transition-state theory on HSE06-D3(BJ)//r2SCAN+rVV10 run on otherwise Cl-covered Si(001)-2×1, reaction GeH3C4H9(g) → GeH2C4H9* + H* (dissociative adsorption) at the two atoms of one dimer (bare Si and bare Si), 2.36 nm² cell (remark: r2SCAN+rVV10 missed its lab check on barriers) finished: log10 of the rate constant of crossing the barrier in s⁻¹ (from the adsorbed state, 400 °C) = 10.8, log10 of the rate constant of crossing the barrier in s⁻¹ (from the adsorbed state, 600 °C) = 11.3, log10 of the rate constant of crossing the barrier in s⁻¹ (from the adsorbed state, 800 °C) = 11.6, log10 of the rate constant of crossing the barrier in s⁻¹ (from the adsorbed state, 1000 °C) = 11.8